W$_2$SeS$_6$O$_3$ (Cmmm) | PBEsol | E$_f$ -0.35 eV/atom
IrCoSi2 (P21) | PBEsol | min. Co–1NN distance 2.327 Å | first-shell Co bond distance (max.) 2.866 Å
HfSiC$_2$ (P3m1) | HSE06@PBE | calculated lowest direct band-gap energy E$_{dir}$ 1.935 eV
SnTiS$_4$ (P3m1) | LDA | E$_f$ -1.03 eV/atom